| compound | symmetry | functional | m* of holes parallel to the (001) plane [mₑ] | hole eff. mass (c direction) [mₑ] |
|---|---|---|---|---|
| Li2U3O7(PO4)2 | I41/amd, #141 | r2SCAN | 14 | 33 |